{"formula": "alpha-quartz SiO2", "sg": "P3221", "case": "C on O's site next to Zr on Si's site", "xc": "HSE06", "remark": "C_O–Zr_Si(-2) has rearranged away from the named sites; shallow levels aren't counted", "lowest charge at which the defect is stable [e]": -2}
{"formula": "ordered Hf0.5Zr0.5O2", "sg": "Pc, #7", "case": "tantalum incorporated on the hafnium sublattice paired with an oxygen vacancy, an ordered alloy", "xc": "HSE06", "remark": "some electrons of Ta_Hf–v_O(-5) may be the host's own; Ta_Hf–v_O(-5) may not be converged; shallow levels aren't counted", "lowest charge at which the defect is stable [e]": -5}